Computed values

At the revPBE0 level, Al4GaP2As3 [R3m, rhombohedral] shows a computed energy band gap of 2.67 eV.
According to HSE, Al4Mo3 [I4/mmm, tetragonal] (constrained to the Fe3Al4 lattice) has a computed energy band gap of 0.00 eV.
According to r²SCAN, AlCo2Ta2As [I-42d, tetragonal] has a computed energy band gap of 1.04 eV.
According to r2SCAN0, Hg3S2Se [R3m, rhombohedral] has a computed energy band gap of 0.84 eV.